First-principles data

InP (F-43m) with Sc on 3.12% of the In sites (6.1×10²⁰ cm⁻³), periodic array of neutral dopants, at the undoped r2SCAN+rVV10 lattice, no spin-orbit coupling
functional: HSE06 on r2SCAN geometries
remark: not checked against measurements
mean energy of the second-lowest Sc d level in the conduction band above the valence band edge: 2.86 eV
second-lowest Sc d resonant band minimum in the conduction band relative to the VBM: 2.86 eV
top of the second-lowest Sc d-derived conduction-band level, measured from the valence band maximum: 2.86 eV
filling of the second-lowest scandium d level in the conduction band: 0.0 %
percentage of the second-lowest Sc d level in the conduction band residing on the Sc atom: 47 %